First-principles data

## Sn2Cd2AsSb3 (C2), +3% uniaxial strain along [100]
GAM results
lowest optical phonon at the zone centre (negative if imaginary): 38.96 cm⁻¹

## AgYBaS2Se (Cmcm)
CAM-B3LYP results
lowest optical phonon at the zone centre (negative if imaginary): 30.49 cm⁻¹